ordered In0.75Ga0.25P (R3m), using the In3GaAs4 cell parameters by PBE -> mean nearest-neighbor separation 2.600 Å, ⟨dNN⟩ (P site, 4-fold coordination) 2.636 Å
MnFePt6 (P4/mmm) by PBEsol (remark: doubtful: it includes the strain energy of another functional's geometry) -> E_f -0.2 eV atom⁻¹